First-principles data

Task: estimate the DFT (PBE) result for the (11$\bar{2}$0) surface plane of InAl$_{4}$P$_{3}$As$_{2}$ (R3m, no. 160) (4.0 Å film).
Answer: valence band maximum below the vacuum level 5.8 eV

Q: What does DFT (r2SCAN) give for In$_{2}$ScGaO$_{6}$ (R3, no. 146)?
A: The formation energy is -2.4 eV atom⁻¹.

Task: estimate the LAK result for Ge substituting for Sb (site 2 of 6) in In$_{2}$GaSb$_{3}$ (Pm, no. 6) (1 in 12) (remark: doubtful: it includes the strain energy of another functional's geometry).
Answer: energy of substitution 1.0 eV

Task: estimate the TPSS result for a neutral O vacancy (5-fold site) in MgTiO3 (C2/m) (30-atom cell, from the pure elements) (remark: doubtful: it includes the strain energy of another functional's geometry).
Answer: formation enthalpy 6.1 eV

Task: estimate the DFT (PBEsol) result for TaNbN2 (P-6m2).
Answer: N(E) within ~0.2 eV of E$_{F}$ 0.189 states/eV per atom, average electron speed at the Fermi level 4.584 10⁵ m/s, G$_{H}$ 218.7 GPa, VRH Young's modulus 543.9 GPa, elastic constant C$_{11}$ 646.4 GPa and elastic constant C$_{12}$ 234.4 GPa

Q: What does SevenNet-l3i5+D3(BJ) (machine-learned potential) give for Cu$_{2}$InGaO$_{4}$ (Pnnm, no. 58)?
A: The G$_{H}$ is 45.01 GPa, the VRH Young's modulus is 122.7 GPa and the Poisson's ratio (Voigt–Reuss–Hill average) is 0.363.

Q: What does PET-MAD-S 1.6+D3(BJ) (machine-learned potential) give for K2AuP (Cmcm)?
A: The formation energy is -0.6 eV atom⁻¹.

Task: estimate the DFT (PBEsol) result for NiAl5 (P2/m).
Answer: formation energy -0.2 eV atom⁻¹

Task: estimate the MACE-MPA-0 (machine-learned potential) result for Co$_{2}$FeAl (P4/mmm, no. 123).
Answer: lowest zone-center optical phonon frequency (negative if imaginary) 190.5 cm^-1

Task: estimate the r²SCAN+rVV10 result for the (10$\bar{1}$0) surface plane of wurtzite gallium(III) nitride (5.6 Å film).
Answer: valence band maximum below the vacuum level 6.0 eV
Experiment gives GaN (P63mc) an ionisation energy of 7.5 eV (p-type; sum of electron affinity and band gap).

Task: estimate the HSE06+D3(BJ) result for the (11-20) surface of Ga3AlAs4 (P3m1) (10.0 Å film).
Answer: theoretical bandgap energy 1.9 eV
Experiment gives Ga0.75Al0.25As (alloy, F-43m) a band gap of 1.81 eV (film, 300 K, direct, reflectivity).

Q: What does DFT (LDA) give for the (100) surface plane of PbSiGe$_{2}$ (Pmn2$_{1}$, no. 31) (8.4 Å film)?
A: The valence band maximum below the vacuum level is 4.9 eV.

Task: estimate the DFT (PBEsol) result for the (10-10) surface of TaN (P-62m) (7.5 Å film).
Answer: surface formation energy 3.0 J/m^2

Task: estimate the DFT (r2SCAN) result for neutral H in an interstitial position in titanium monoboride (Pnma, no. 62) (32-atom cell).
Answer: maximum atomic displacement in the host lattice 0.044 Å

Task: estimate the DFT (PBEsol) result for Si substituting for P (site 5 of 5) in LiP$_{5}$ (Pna2$_{1}$, no. 33) (1 in 20) (remark: doubtful: it includes the strain energy of another functional's geometry).
Answer: energy of substitution 1.3 eV

Task: estimate the DFT (PBE) result for ordered Mg$_{1.5}$Zn$_{0.5}$In (P$\bar{6}$2m, no. 189) (remark: doubtful).
Answer: N(E) within ~0.4 eV of E$_{F}$ 0.421 states/eV per atom

Task: estimate the DFT (LDA) result for the (001) surface plane of cadmium antimonide (Pbca, no. 61) (13.1 Å film).
Answer: conduction band minimum below the vacuum level 4.3 eV

Task: estimate the PBEsol+D3(BJ) result for Ga$_{3}$NAs$_{2}$ (P3m1, no. 156).
Answer: theoretical bandgap energy 0.0 eV

Q: What does rev-vdW-DF2 give for a nanosheet of CoSnCl$_{6}$ (R3, no. 146) (1 layer)?
A: The work function φ is 6.5 eV.

Q: What does MACE-MPA-0 (machine-learned potential) give for Hg substituting for Zn in kesterite copper zinc tin sulfide (1 in 4)?
A: The energy of substitution is 1.4 eV.

Q: What does DFT (r2SCAN) give for InGa$_{2}$AlAs$_{3}$N (Cm, no. 8)?
A: The mean bond length at the N site for 4-fold coordination is 2.134 Å and the mean bond length at the As site for 4-fold coordination is 2.468 Å.

Q: What does DFT (PBE) give for the (010) surface plane of NbW$_{2}$SiGe$_{5}$ (Cm, no. 8) (7.0 Å film) (remark: doubtful: it includes the strain energy of another functional's geometry)?
A: The surface formation energy is 1.7 J/m^2.

Q: What does DFT (PBEsol) give for a neutral vacancy on the Ga sublattice in ordered Sc$_{0.5}$Ga$_{0.5}$N (R$\bar{3}$m, no. 166) (28-atom cell)?
A: The average outward displacement of the defect's nearest neighbors is 0.145 Å and the maximum atomic displacement in the host lattice is 0.151 Å.

Task: estimate the WC result for the (001) surface plane of B1 germanium carbide (15.2 Å film).
Answer: work function φ 4.6 eV